Simulation summary

When O hopping along Si⁰-Si²⁺-O at a Si(111)/SiO2 interface, model D (entry 21: Si-Si 2.40 Å, Si-O-Si 129°) at -1.5% strain is calculated with r2SCAN (VASP, on a learned potential's structure), the activation energy for migration is 6.31 eV.
We ran r2SCAN (VASP, relaxed, arrangements: 3, test path: True) on sulfur diffusion via Si³⁺-O-Si⁴⁺ across site 26 (Si-O-Si bond angle of 138°) in model B of the SiO2/Si(110) interface and found that its activation energy for migration is 0.21 eV.
We ran r2SCAN (VASP, relaxed, arrangements: 3, mesh: 4, test path: True) on the Si(111)/SiO2 interface (model A) with Si hopping via O-Si⁴⁺-O around site 16 (θ(Si-O-Si) = 139°, 152°) and found that its activation energy for migration is 2.46 eV.